{"formula": "In2GaAlO6", "sg": "R3, no. 146", "xc": "DFT-PBE", "cell parameter a [Å]": 5.257, "lattice parameter c [Å]": 13.78, "volumetric mass density [g/cm3]": 6.379, "mean nearest-neighbor separation [Å]": 1.974}